compound & symmetry & system & functional & remark & strain energy E$_s$ [meV per atom] & mean in-plane stress σ$_∥$ (positive = tensile) [GPa] \\
\hline
As$_2$NbSn$_2$Ti & #99 & +1.5% biaxial strain in the (001) plane & PET-MAD-S 1.6 (machine-learned potential) & - & 7.653 & 3.943 \\
ordered In$_{0.75}$Ga$_{0.25}$P$_{0.25}$As$_{0.75}$ & #156 & +0.75% biaxial strain in the (0001) plane & DFT-r2SCAN & - & 1.202 & 1.002 \\
As$_7$B$_3$Ga$_4$ & #160 & +2% biaxial strain in the (0001) plane & PET-OMAD-S+D3(BJ) (machine-learned potential) & - & 7.752 & 3.361 \\
AlNi & #12 & -1.5% biaxial strain in the (001) plane & MEAM (force field) & doubtful: it relaxed to a cell whose proportions differ from the given one's by over 8% & 5.120 & -4.304 \\